First-principles data

| compound | system | method | remark | result |
|---|---|---|---|---|
| Si-Si bond cleavage in Si(OH)3-SiH2OH (a cluster model of silicon) by HF2⁻ in aqueous solution | 3 further explicit waters, etchant at 1 mol/L, associative path | r2SCAN-D4/SMD//B3LYP-D4 | this method missed its lab check | Gibbs free energy of activation ΔG‡ at 25 °C for the greatest climb from the reactants or any previously reached minimum 68.6 kJ mol⁻¹; per-bond log10 TST rate (rate in s⁻¹) for 1 M etchant at T = 25 °C 0.8 |
| OH⁻-mediated Si–N bond scission in the SiCN model cluster Si(OH)3-NHCH3 in water | 3 further explicit waters, etchant at 1 mol/L, an alternative to the lowest path found, associative path | r2SCAN-D4/SMD//B3LYP-D4 | this method missed its lab check; ωB97M-V's Si-N barriers are far below those from measured etch rates | Gibbs free energy of activation ΔG‡ at 25 °C for the greatest climb from the reactants or any previously reached minimum 49.0 kJ mol⁻¹ |
| aqueous cleavage of the Sn-O bond of Sn(CH3)(OH)2-OSn(OH)2CH3 (a cluster model of a tin-oxo resist) by HF with H3O⁺ | 3 further explicit waters, etchant at 1 mol/L, its parts already together, a path on which the metal first binds the new group | LC-ωPBE-D3(BJ)/SMD//B3LYP-D4 | this method missed its lab check; the metal has fewer neighbors than in many solids, so may react far more easily than its film; the metal may hold too few waters; ωB97M-V's barriers on metals are below measured ones; forms with a further bridge, which can be much lower, were left out | Gibbs free energy of activation ΔG‡ at 25 °C for the greatest climb from the reactants or any previously reached minimum 43.8 kJ mol⁻¹; log10 of the pseudo-first-order Eyring rate constant per bond in s⁻¹ at 25 °C and 1 mol/L preassociated etchant 5.1 |
| the aqueous oxidation of the Si-Si bond of Si(SiH3)(CH3)(OH)-SiH3 (a cluster model of silicon with carbon) by peracetic acid | 3 further explicit waters, etchant at 1 mol/L, an alternative to the lowest path found, multistep oxidation | r2SCAN-D4/SMD//B3LYP-D4 | this method missed its lab check | Gibbs free energy of activation ΔG‡ at 25 °C for the greatest climb from the reactants or any previously reached minimum 93.0 kJ mol⁻¹ |
| the aqueous oxidation of the Ge-Si bond of Ge(SiH3)3-SiH3 (a cluster model of SiGe) by H2O2 | 3 further explicit waters, etchant at 1 mol/L, one-step oxidation | PBE0-D3(BJ)/SMD//B3LYP-D4 | this method missed its lab check; ωB97M-V's barriers for Ge and SiGe are far above those from measured etch rates | Gibbs free energy of activation ΔG‡ at 25 °C for the greatest climb from the reactants or any previously reached minimum 112.6 kJ mol⁻¹; per-bond log10 TST rate (rate in s⁻¹) for 1 M etchant at T = 25 °C -6.9 |
| Ge-Si bond oxidation in SiGe (modeled as a GeH3-SiH3 cluster) by peracetic acid (PAA) in aqueous solution | 3 further explicit waters, etchant at 1 mol/L, one-step oxidation | LC-ωPBE-D3(BJ)/SMD//B3LYP-D4 | this method missed its lab check; ωB97M-V's barriers for Ge and SiGe are far above those from measured etch rates | Gibbs free energy of activation ΔG‡ at 25 °C for the greatest climb from the reactants or any previously reached minimum 131.8 kJ mol⁻¹; per-bond log10 TST rate (rate in s⁻¹) for 1 M etchant at T = 25 °C -10.3 |
| aqueous-phase hydrolytic cleavage of the Si–Cl bond of SiCl3-Cl with H3O⁺ as the acid | 3 further explicit waters, etchant at 1 mol/L, an alternative to the lowest path found, associative path | PBE0-D3(BJ)/SMD//B3LYP-D4 | this method missed its lab check; probably too high, as the hydronium must stay beside the bond | Gibbs free energy of activation ΔG‡ at 25 °C for the greatest climb from the reactants or any previously reached minimum 89.5 kJ mol⁻¹ |
| Si-C bond breaking by the HF/H3O⁺ pair in the water-solvated Si(OH)3-CH3 cluster model of a low-dielectric-constant organosilicate | 3 further explicit waters, etchant at 1 mol/L, its parts already together, an alternative to the lowest path found, dissociative path | PBE0-D3(BJ)/SMD//B3LYP-D4 | this method missed its lab check | Gibbs free energy of activation ΔG‡ at 25 °C for the greatest climb from the reactants or any previously reached minimum 162.1 kJ mol⁻¹ |
| wet-etch step in which aqueous F⁻ breaks the Ti-N bond of TiF3-NH2 (a surface cluster model of surface-oxidized titanium nitride) | 3 further explicit waters, etchant at 1 mol/L, a path on which the metal first binds the new group | DLPNO-CCSD(T)/CBS//B3LYP-D4 plus ωB97M-V/SMD solvation | this method missed its lab check; the metal has fewer neighbors than in many solids, so may react far more easily than its film; the metal may hold too few waters; ωB97M-V's barriers on metals are below measured ones | Gibbs free energy of activation ΔG‡ at 25 °C for the greatest climb from the reactants or any previously reached minimum 48.5 kJ mol⁻¹; per-bond log10 TST rate (rate in s⁻¹) for 1 M etchant at T = 25 °C 4.3 |
| the aqueous cleavage of the B-O bond of [B(OH)3-OSiH3]⁻ (a cluster model of borosilicate glass) by acid hydrolysis with H3O⁺ | 3 further explicit waters, etchant at 1 mol/L, dissociative path | ωB97M-V/SMD//B3LYP-D4 | this method missed its lab check | Gibbs free energy of activation ΔG‡ at 25 °C for the greatest climb from the reactants or any previously reached minimum 32.6 kJ mol⁻¹; per-bond log10 TST rate (rate in s⁻¹) for 1 M etchant at T = 25 °C 7.1 |
| splitting of the Si(OH)F-Si bond by H2O at a (100)-type edge atom of a water-solvated ten-atom silicon cage with dangling bonds saturated by hydrogen | 3 further explicit waters, in pure water, an alternative to the lowest path found, associative path | ωB97M-V/SMD//B3LYP-D4 | this method missed its lab check | Gibbs free energy of activation ΔG‡ at 25 °C for the greatest climb from the reactants or any previously reached minimum 74.6 kJ mol⁻¹ |
| the aqueous cleavage of the Si-Si bond of SiH(SiH3)(OH)-SiH3 (a cluster model of silicon) by HF | 3 further explicit waters, etchant at 1 mol/L, associative path | DLPNO-CCSD(T)/CBS//B3LYP-D4 plus ωB97M-V/SMD solvation | this method missed its lab check | Gibbs free energy of activation ΔG‡ at 25 °C for the greatest climb from the reactants or any previously reached minimum 97.1 kJ mol⁻¹; per-bond log10 TST rate (rate in s⁻¹) for 1 M etchant at T = 25 °C -4.2 |